Calculated properties

| Compound | Symmetry | Method | Result |
|---|---|---|---|
| monoclinic Cd4BeO5 | P21 | r2SCAN | net magnetic moment 0.00 μB/atom |
| monoclinic TmWO3(PO4) | Pm | r2SCAN+rVV10 | formation energy -2.84 eV/atom |